Simulation summary

[DFT (PBEsol)] orthorhombic Pb3STeSe in Cmcm: V/N = 29.3 Å^3/atom
[SevenNet-0 (machine-learned potential)] tetragonal LaSb2O4I in P4/mmm: polycrystalline shear modulus in the Voigt-Reuss-Hill approximation = 18.86 GPa, VRH Young's modulus = 50.37 GPa, C11 = 125.6 GPa, C12 = 60.01 GPa, C13 = 22.26 GPa, C33 = 54.79 GPa
[HSE06 hybrid DFT] trigonal CsLiPbF6 in P312: calculated band gap = 5.59 eV
[DFT (PBEsol)] monoclinic Cu2ZnSnSeTe3 in Cm: incompressibility = 56 GPa
[RPA@r2SCAN] MgY2GeO6 in R-3: heat of formation = -3.14 eV/atom
[DFT (PBEsol)] tetragonal Al5PAs4 in I-4: heat of formation = -0.47 eV/atom
[r2SCAN meta-GGA] Mg4LaY in F-43m: lowest optical-branch frequency at the BZ center (negative for an imaginary mode) = 78.37 cm-1
[HSEsol+SOC] hexagonal BaHOBr in P63mc: calculated band gap = 5.64 eV
[PBEsol0] orthorhombic GaTaO4 in Cmmm: calculated minimum direct energy gap = 4.244 eV
[PET-MAD-S 1.6 (machine-learned potential)] monoclinic MgGaAlSe2Te2 in C2: V/N = 29.0 Å^3/atom
[PET-OMat-S (machine-learned potential)] tetragonal CdAg2VS4 in I-4: polycrystalline shear modulus in the Voigt-Reuss-Hill approximation = 14.94 GPa, VRH Young's modulus = 41.16 GPa, C11 = 70.74 GPa, C12 = 49.04 GPa, C13 = 49.97 GPa, C33 = 65.96 GPa
[rev-vdW-DF2] tetragonal PtAgCu2 in I4/mmm: V/N = 14.0 Å^3/atom